Y2CoAuC (Cmmm, #65) by r2SCAN => density of states within about 0.4 eV of the Fermi energy 0.433 states/eV per atom
Zr4FeCo (I422, #97), neutral V_Fe defect, periodic cell with 24 atoms by r2SCAN => density of states within about 0.4 eV of the Fermi energy 1.067 states/eV per atom
YB6 (Pm-3m) by HSE06 => density of states within about 0.4 eV of the Fermi energy 0.108 states/eV per atom
CoPd8 (I4/mmm, #139), neutral V_Pd defect (next to 1 Co and 11 Pd), periodic cell with 27 atoms by r²SCAN+rVV10 => density of states within about 0.4 eV of the Fermi energy 1.069 states/eV per atom, degree of spin polarisation around EF -29.61 %, largest single-site spin moment (m_max) 2.392 μB
TiRuNiAl (F-43m, #216) by HSEsol => density of states within about 0.4 eV of the Fermi energy 0.551 states/eV per atom
Ti6CN2O3 (C2/m, #12) by HSE06 => density of states within about 0.4 eV of the Fermi energy 0.322 states/eV per atom
Mo2Zn9Al3 (P-3m1, #164), neutral Al_Zn defect (next to 2 Al, 2 Mo and 6 Zn), periodic cell with 42 atoms by r2SCAN => density of states within about 0.4 eV of the Fermi energy 0.278 states/eV per atom
A15 Mo3Ge, Bi_Mo defect, site fraction 1/24 by HISS => density of states within about 0.4 eV of the Fermi energy 0.412 states/eV per atom
Mg6Y2Zr (P6/mmm), neutral Zr-on-Y antisite, 27-atom cell by HSE06 => density of states within about 0.4 eV of the Fermi energy 0.692 states/eV per atom
Pt2S3Te (Pm) by LDA => density of states within about 0.4 eV of the Fermi energy 0.221 states/eV per atom
SrAuZn2Ga (I4mm, #107), neutral Ga_i defect, periodic cell with 25 atoms by optB88-vdW => density of states within about 0.4 eV of the Fermi energy 0.378 states/eV per atom
Hf4ZnN2S (P-6m2, #187) by r²SCAN+rVV10 => density of states within about 0.4 eV of the Fermi energy 0.283 states/eV per atom
Pt2Te3 (R-3c, #167) by r²SCAN+D3(BJ)+SOC => density of states within about 0.4 eV of the Fermi energy 0.485 states/eV per atom
MgRh2Si (P4/mmm) by r2SCAN => density of states within about 0.4 eV of the Fermi energy 0.334 states/eV per atom
Hf4Ti2Al3C3 (C2/c, #15), N_C defect (site 2 of 2), site fraction 1/6 by r²SCAN-L => density of states within about 0.4 eV of the Fermi energy 0.358 states/eV per atom
Ti3C2As (P63/mmc, #194) by HSE06 => density of states within about 0.4 eV of the Fermi energy 0.357 states/eV per atom